Simulation summary

AlTi3N2 in P63/mmc by DFT (r2SCAN) -> bulk modulus 194 GPa
monoclinic LaAu$_{2}$Al$_{3}$ in C2/m, monoclinic by DFT (r2SCAN) -> bulk modulus 103 GPa
monoclinic Ba$_{3}$Al$_{10}$TiO$_{20}$ in C2/m, monoclinic by DFT (r2SCAN) -> bulk modulus 134 GPa
ZrTe4 in P4/mcc by r2SCAN+rVV10 -> bulk modulus 31 GPa
orthorhombic Ca$_{2}$HfO$_{4}$ in Pbca, orthorhombic by DFT (r2SCAN) -> bulk modulus 137 GPa
cubic Zr$_{4}$GeTe$_{3}$ in Pm-3m, cubic by DFT (r2SCAN) -> bulk modulus 98 GPa
pyrochlore Cd$_{2}$Ru$_{2}$O$_{7}$ by DFT (r2SCAN) -> bulk modulus 181 GPa
BaWN3 in C2/m by DFT (r2SCAN) -> bulk modulus 114 GPa
trigonal Mn$_{4}$Fe$_{2}$Ga$_{3}$ in P-3m1, trigonal by DFT (r2SCAN) -> bulk modulus 96 GPa
orthorhombic TaW$_{2}$ in Fmmm, orthorhombic by DFT (r2SCAN) -> bulk modulus 278 GPa
A15 Mo$_{3}$Ga by DFT (r2SCAN) -> bulk modulus 244 GPa
orthorhombic ZrTi$_{2}$Bi in Cmcm, orthorhombic by r2SCAN+rVV10 -> bulk modulus 110 GPa
orthorhombic Cu$_{2}$SnTe$_{3}$ in Imm2, orthorhombic by DFT (r2SCAN) -> bulk modulus 51 GPa
orthorhombic Sr$_{7}$In$_{3}$N$_{2}$ in Cmmm, orthorhombic by DFT-PBEsol -> bulk modulus 37 GPa
orthorhombic KPd$_{2}$In$_{3}$ in Cmcm, orthorhombic by r2SCAN+rVV10 -> bulk modulus 55 GPa
epsilon-VO(PO4) in Cc by DFT (r2SCAN) -> bulk modulus 58 GPa
monoclinic KSb in P2$_{1}$/c, monoclinic by DFT (r2SCAN) -> bulk modulus 16 GPa
Ag3O in P-31m by DFT-PBEsol -> bulk modulus 124 GPa
PtGeSe in Pca21 by r2SCAN+rVV10 -> bulk modulus 140 GPa
orthorhombic Zr$_{3}$O$_{3}$N$_{2}$ in Cmcm, orthorhombic by DFT (r2SCAN) -> bulk modulus 184 GPa
cubic TlPr$_{3}$O$_{6}$ in Ia-3, cubic by DFT (r2SCAN) -> bulk modulus 121 GPa
hexagonal DyMn$_{6}$Sn$_{6}$ in P6/mmm, hexagonal by DFT (r2SCAN) -> bulk modulus 65 GPa
tetragonal Pr$_{4}$AsSe$_{3}$ in I4/mmm, tetragonal by r2SCAN+rVV10 -> bulk modulus 78 GPa
GaAl3O6 in P-1 by r2SCAN+rVV10 -> bulk modulus 202 GPa
rhombohedral CdGa$_{4}$P$_{4}$S in R3m, rhombohedral by r2SCAN+rVV10 -> bulk modulus 84 GPa
Sr2FeUO6 in P21/c by r2SCAN+U -> bulk modulus 119 GPa
orthorhombic Ba$_{4}$FeTaO$_{8}$ in Cmmm, orthorhombic by r2SCAN+U -> bulk modulus 111 GPa
cubic Sr$_{6}$Mg$_{23}$ in Fm-3m, cubic by DFT (r2SCAN) -> bulk modulus 30 GPa
tetragonal Nb$_{2}$CuSi$_{2}$ in P4/mbm, tetragonal by DFT (r2SCAN) -> bulk modulus 185 GPa
rhombohedral Rh$_{4}$Cu in R-3m, rhombohedral by DFT (r2SCAN) -> bulk modulus 254 GPa
monoclinic Sc$_{2}$V$_{3}$O$_{8}$ in C2, monoclinic by DFT (r2SCAN) -> bulk modulus 128 GPa
trigonal YAl$_{2}$Si$_{2}$ in P-3m1, trigonal by DFT (r2SCAN) -> bulk modulus 83 GPa